- trigonal Hf2Si3C5 (P3m1): PBEsol (remark: doubtful) hole effective mass (harmonic mean over directions) 1.502 m_0
- HfZr2TiO8 (I-4), +2% uniaxial strain along [001]: PBE hole effective mass (harmonic mean over directions) 1.591 m_0
- 2H-carborundum (P6_3mc): PBEsol hole effective mass (harmonic mean over directions) 0.725 m_0; vs observed: SiC (α, hexagonal, P63mc): hole mass = 1 m_e
- Sr2HfSnO6 (P4/mmm), at 2.5 GPa: PBEsol (remark: doubtful) hole effective mass (harmonic mean over directions) 1.253 m_0
- tetragonal ordered Zr0.75Ti0.25O2 (I-42m): PBE hole effective mass (harmonic mean over directions) 1.695 m_0
- monoclinic ordered Mg0.6Cd0.2Hg0.2S0.2Se0.8 (Pm), +2.4% biaxial strain in the (001) plane: PBE hole effective mass (harmonic mean over directions) 0.259 m_0
- beta-Si3N4 (P63/m), +3.6% uniaxial strain along [1-100]: GFN1-xTB (tight binding) hole effective mass (harmonic mean over directions) 1.765 m_0, energy difference ΔE with respect to the unstrained lattice 10.69 meV per atom, σ (uniaxial, tension positive) 8.602 GPa
- monoclinic ordered Hf0.5Ti0.5O2 (P2_1), -1% uniaxial strain along [100]: PBE (remark: doubtful) hole effective mass (harmonic mean over directions) 2.716 m_0